{"compound": "pyrochlore gadolinium stannate", "system": "C_O defect (next to 4 Gd), 1 in 28", "method": "DFT-PBEsol", "lattice constant a [Å]": 10.48, "mean distance from the doped site to its 4 nearest neighbours [Å]": 2.334, "change in volume per atom [%]": 0.868}